Computed values

La2NiSb [Pnma, orthorhombic], (010) surface plane, 4.5 Å thick film
functional: r²SCAN
density of states within about 0.2 eV of the Fermi level: 1.123 states/eV per atom

Nb3W3Mo2 [Immm], (010) surface, 9.0 Å film
functional: HSE12
density of states within about 0.2 eV of the Fermi level: 0.416 states/eV per atom

AgIn5, thin (010)-oriented layer, ~13 Å thick, outermost In replaced by Ga
functional: HSE
remark: doubtful
density of states within about 0.2 eV of the Fermi level: 0.374 states/eV per atom

Hf5NbIn2 [I4/mmm, tetragonal], (100) surface plane, 6.5 Å thick film
functional: GGA-PBEsol
density of states within about 0.2 eV of the Fermi level: 1.125 states/eV per atom

Sc4ZrNi5 [P4/mmm], (110) surface, 4.4 Å film
functional: r2SCAN+rVV10
density of states within about 0.2 eV of the Fermi level: 0.838 states/eV per atom

PdIn2 [Fm-3m, cubic]
functional: r²SCAN
density of states within about 0.2 eV of the Fermi level: 0.359 states/eV per atom
mean Fermi velocity: 12.27 10⁵ m/s

FeCo2Pt, thin (100)-oriented layer, ~7 Å thick, outermost Fe replaced by Mn
functional: HSE
density of states within about 0.2 eV of the Fermi level: 0.295 states/eV per atom
spin polarisation near the Fermi level: -16.89 %
largest spin moment on one atom: 4.324 μB

SrAu2Ga2Sn, (11-20) film, about 9 Å thick, with Cu for the outermost Au
functional: GGA-PBEsol
remark: doubtful
density of states within about 0.2 eV of the Fermi level: 0.408 states/eV per atom

RhZnSn [F-43m, cubic], (110) surface plane, 4.3 Å thick film
functional: r²SCAN
remark: doubtful
density of states within about 0.2 eV of the Fermi level: 0.359 states/eV per atom

manganese monogermanide (MnGe) [P6/mmm, hexagonal], (10-10) surface plane, 15.9 Å thick film
functional: r²SCAN
density of states within about 0.2 eV of the Fermi level: 0.397 states/eV per atom
spin polarisation near the Fermi level: -7.79 %
largest spin moment on one atom: 3.163 μB

RuAl6Si2 [P-62m, hexagonal], (10-10) surface plane, 17.5 Å thick film
functional: HISS
density of states within about 0.2 eV of the Fermi level: 0.165 states/eV per atom

NiCuAl2 [P4/mmm, tetragonal]
functional: GGA-PBEsol
density of states within about 0.2 eV of the Fermi level: 0.235 states/eV per atom
mean Fermi velocity: 8.980 10⁵ m/s

ScNb2Si2 [P4/mbm, tetragonal]
functional: HSE
density of states within about 0.2 eV of the Fermi level: 0.281 states/eV per atom

Sc4FeGa, thin (010)-oriented layer, film thickness ~12 Å, plane indexed on the ordered lattice, Mg replacing the outermost Sc atoms
functional: HSE
density of states within about 0.2 eV of the Fermi level: 0.679 states/eV per atom

InAuNiSn [C2/m], (010) surface, 4.1 Å film
functional: GGA-PBEsol
density of states within about 0.2 eV of the Fermi level: 0.552 states/eV per atom

Ru2PtNiAl4 [P4/mmm, tetragonal], (110) surface plane, 8.5 Å thick film
functional: vdW-DF3-opt1
density of states within about 0.2 eV of the Fermi level: 0.469 states/eV per atom

Y3PtIn3Sn2, thin (10-10)-oriented layer, film thickness ~13 Å, plane indexed on the ordered lattice, Ge replacing the outermost Sn atoms
functional: HSE12s+SOC
density of states within about 0.2 eV of the Fermi level: 0.287 states/eV per atom

YbCdSn [P-62m], (10-10) surface, 19.4 Å film
functional: HSE03
remark: doubtful
density of states within about 0.2 eV of the Fermi level: 0.266 states/eV per atom

LaTeSe2O [P4/nmm, tetragonal], (100) surface plane, 6.2 Å thick film
functional: BEEF-vdW
density of states within about 0.2 eV of the Fermi level: 0.486 states/eV per atom

Zr3In2Al [P4/mmm, tetragonal], (110) surface plane, 8.7 Å thick film
functional: GGA-PBEsol
density of states within about 0.2 eV of the Fermi level: 0.998 states/eV per atom

HfTaSe [P4/nmm, tetragonal], free-standing 2D crystal, 1-layer
functional: HSE06+D3(BJ)
remark: doubtful
density of states within about 0.2 eV of the Fermi level: 0.493 states/eV per atom

Rh5AgIn4 [P4/mmm], (101) surface, 9.4 Å film
functional: HSE12s
density of states within about 0.2 eV of the Fermi level: 0.342 states/eV per atom

Ru3Pt5 [P4/mmm, tetragonal], (110) surface plane, 9.6 Å thick film
functional: vdW-DF2
remark: doubtful
density of states within about 0.2 eV of the Fermi level: 1.416 states/eV per atom

CaBe2Ge2-type ThCo2P2
functional: GGA-PBEsol
density of states within about 0.2 eV of the Fermi level: 0.326 states/eV per atom
spin polarisation near the Fermi level: 20.08 %
largest spin moment on one atom: 0.660 μB

CoCu2Al4 [R-3m, rhombohedral]
functional: r²SCAN
density of states within about 0.2 eV of the Fermi level: 0.407 states/eV per atom
spin polarisation near the Fermi level: -25.97 %
largest spin moment on one atom: 1.095 μB

Pd6Al5 [Immm, orthorhombic], (001) surface plane, 19.3 Å thick film
functional: r2SCAN+rVV10+SOC
density of states within about 0.2 eV of the Fermi level: 0.369 states/eV per atom

Pd3Ag [P63/mmc, hexagonal], (0001) surface plane, 9.1 Å thick film
functional: vdW-DF-cx
density of states within about 0.2 eV of the Fermi level: 1.286 states/eV per atom

VNiGa [I4mm, tetragonal], (110) surface plane, 11.3 Å thick film
functional: r2SCAN+rVV10
density of states within about 0.2 eV of the Fermi level: 0.841 states/eV per atom

Fe3Ni2 [Pmna, orthorhombic]
functional: DFT-LDA
density of states within about 0.2 eV of the Fermi level: 0.934 states/eV per atom
spin polarisation near the Fermi level: -55.10 %
largest spin moment on one atom: 2.555 μB
experiment: Fe0.6Ni0.4 (alloy, Fm-3m): ordered moment = 2.44 μB (polycrystal, for Fe, 298 K, disordered, neutron scattering)

Ti4Ta2C5 [C2/m, monoclinic], (110) surface plane, 8.8 Å thick film
functional: v2-sregTM
density of states within about 0.2 eV of the Fermi level: 0.534 states/eV per atom

WSTe [F-43m, cubic], (110) surface plane, 9.0 Å thick film
functional: r²SCAN
density of states within about 0.2 eV of the Fermi level: 0.379 states/eV per atom

Nb5Ru6Pt [Immm], (001) surface, 19.0 Å film
functional: GGA-PBEsol
density of states within about 0.2 eV of the Fermi level: 0.713 states/eV per atom